Calculated properties

Within LDA, ScAl4N5 in I-4m2 is found to have an average electron effective mass of 0.46 m₀.

Within rVV10, Sn3S5Se in R3 is found to have an average electron effective mass of 0.36 m₀.

Within rVV10, LaHBrI in P6_3mc is found to have an average electron effective mass of 1.53 m₀.

BeCd4SSe4 in Imm2 was studied in r²SCAN, where its average electron effective mass equals 0.14 m₀.

Within r²SCAN, Ag2CdGeTe4 in I-4 is found to have an average electron effective mass of 0.05 m₀.

Au2GeSiS4 in Fmm2 was studied in SOGGA, where its average electron effective mass equals 0.52 m₀.

Within r²SCAN, AgNaSn2Cl6 in R3 is found to have an average electron effective mass of 1.11 m₀.

Sr2ScNbO6 in Fm-3m was studied in r²SCAN, where its average electron effective mass equals 0.62 m₀.

Ga2AlB2As5 in R3m was studied in HSE06, where its average electron effective mass equals 0.23 m₀.

Within optB88-vdW, BaSr2CaSeS3 in Pm (remark: doubtful) is found to have an average electron effective mass of 0.41 m₀.

CsAuCl6 in R-3 was studied in r2SCAN+D3(BJ)-ATM (remark: doubtful), where its average electron effective mass equals 2.82 m₀.

Within r2SCAN-L, CsAlS2 in C2/c is found to have an average electron effective mass of 0.35 m₀.

Within PBEsol, Na2LiOCl in P4/mmm is found to have an average electron effective mass of 0.39 m₀.

In3GaAl2Sb6 in Pmm2 was studied in mBEEF, where its average electron effective mass equals 0.03 m₀.

KBeSb in P-6m2 was studied in PBEsol, where its average electron effective mass equals 0.43 m₀.

Within GAM, In2Ga4NP4As in P1 is found to have an average electron effective mass of 0.07 m₀.

Within r2SCAN+D3(BJ)-ATM, Ca2MgCdO4 in Cmmm is found to have an average electron effective mass of 0.30 m₀.

Within LDA, CsAg2TlCl4 in P2/m (remark: doubtful: it relaxed to a cell whose proportions differ from the given one's by over 8%) is found to have an average electron effective mass of 0.54 m₀.

Mg2Cd2SeTe3 in Fmm2 was studied in LDA, where its average electron effective mass equals 0.11 m₀.

Within PBEsol, MgZn2CdS3Se in Cm is found to have an average electron effective mass of 0.15 m₀.

Cd2Zn4Se3Te3 in P3m1 was studied in OFR2 (remark: doubtful: the gap is so narrow that the bands may be inverted), where its average electron effective mass equals 0.09 m₀.

BaZnSi2N4 in I-4 was studied in vdW-DF, where its average electron effective mass equals 0.32 m₀.

BeHg2STe2 in P3m1 was studied in HSE06, where its average electron effective mass equals 0.06 m₀.

Gd3Na2InS6 in C2/m was studied in r²SCAN (remark: doubtful), where its average electron effective mass equals 0.60 m₀.